Q: What does MS2 give for GaIn$_{2}$AlP$_{4}$ (P-42m, tetragonal) (remark: doubtful: it includes the strain energy of another functional's geometry)?
A: The formation enthalpy is -0.40 eV atom⁻¹.

Q: What does MACE-MPA-0 (machine-learned potential) give for SnSi3 (P21/m)?
A: The formation enthalpy is 0.12 eV atom⁻¹.

Q: What does r2SCAN+rVV10 give for Bi2Sc2S3Te3 (Cm) (remark: doubtful: it includes the strain energy of another functional's geometry)?
A: The formation enthalpy is -1.03 eV atom⁻¹.

Task: estimate the PBE+D3 result for ordered Ge$_{0.5}$Si$_{0.5}$O$_{2}$ (Pmmm, orthorhombic).
Answer: formation enthalpy -2.07 eV atom⁻¹

As measured, MgSe (Fm-3m) has a formation enthalpy of -272 kJ/mol, or -1.41 eV/atom (NaCl type (B1), 298 K).
Task: estimate the vdW-DF result for rock-salt magnesium selenide.
Answer: formation enthalpy -1.37 eV atom⁻¹

Task: estimate the MACE-MPA-0+D3(BJ) (machine-learned potential) result for GaInSSe (Pm, monoclinic).
Answer: formation enthalpy -0.59 eV atom⁻¹

Task: estimate the TPSS result for IrTi$_{3}$Si$_{4}$ (Pm, monoclinic) (remark: doubtful: it includes the strain energy of another functional's geometry).
Answer: formation enthalpy -0.68 eV atom⁻¹

Task: estimate the PBE result for VZrTi$_{2}$O$_{8}$ (C222, orthorhombic).
Answer: formation enthalpy -2.91 eV atom⁻¹

Q: What does LDA give for Al$_{2}$Mo$_{3}$Ti$_{3}$C$_{4}$ (P3m1, trigonal) (remark: doubtful: it includes the strain energy of another functional's geometry)?
A: The formation enthalpy is -0.61 eV atom⁻¹.

Q: What does rev-vdW-DF2 give for a freestanding sheet of GeSb$_{2}$Se$_{2}$Te$_{2}$ (R3m, rhombohedral) (1L)?
A: The formation enthalpy is -0.12 eV atom⁻¹.

Q: What does r2SCAN give for K3NaTeSeO8 (P3m1)?
A: The formation enthalpy is -1.52 eV atom⁻¹.

Q: What does PET-MAD-S 1.6 (machine-learned potential) give for CaZrAl2Pb2 (I4mm)?
A: The formation enthalpy is -0.27 eV atom⁻¹.

Task: estimate the optB88-vdW result for In$_{2}$Cu$_{3}$Ag$_{3}$ (Pmm2, orthorhombic).
Answer: formation enthalpy 0.21 eV atom⁻¹

Measurements on TaC (Fm-3m) find a formation enthalpy of -144.7 kJ/mol (298 K).
Task: estimate the LDA result for TaC (P63mc) (remark: doubtful: it includes the strain energy of another functional's geometry).
Answer: formation enthalpy -0.02 eV atom⁻¹

Q: What does SCAN give for Pt6GeGa2 (P-6) (remark: doubtful: it includes the strain energy of another functional's geometry)?
A: The formation enthalpy is -0.44 eV atom⁻¹.

Q: What does PBEsol give for NbTaO$_{5}$ (P2/m, monoclinic)?
A: The formation enthalpy is -2.83 eV atom⁻¹.

Q: What does LDA give for AlCuTi$_{2}$ (Pmmm, orthorhombic) (remark: doubtful: it includes the strain energy of another functional's geometry)?
A: The formation enthalpy is -0.24 eV atom⁻¹.

Q: What does PBE+D3(BJ) give for Ga12Te9Se2S (P31m)?
A: The formation enthalpy is -0.36 eV atom⁻¹.

Q: What does LDA give for MoPt2-type Ni$_{2}$V (remark: doubtful: it includes the strain energy of another functional's geometry)?
A: The formation enthalpy is -0.26 eV atom⁻¹.

Q: What does SevenNet-0 (machine-learned potential) give for Cs2Pb2ICl3Br2 (Fmmm)?
A: The formation enthalpy is -1.46 eV atom⁻¹.

Experiment gives CsHSO4 (P21/c) a formation enthalpy of -274 kcal/mol (298 K).
Task: estimate the PBE result for CsHSO4 (P21/c).
Answer: formation enthalpy -1.55 eV atom⁻¹

Q: What does r2SCAN give for NbAlHf$_{4}$C$_{6}$ (C2, monoclinic) (remark: doubtful: it includes the strain energy of another functional's geometry)?
A: The formation enthalpy is -0.81 eV atom⁻¹.

Q: What does MACE-MPA-0 (machine-learned potential) give for Ag$_{5}$Eu (P6/mmm, hexagonal)?
A: The formation enthalpy is -0.18 eV atom⁻¹.

Task: estimate the SevenNet-l3i5 (machine-learned potential) result for Mg$_{2}$SiGeO$_{6}$ (Cm, monoclinic).
Answer: formation enthalpy -2.44 eV atom⁻¹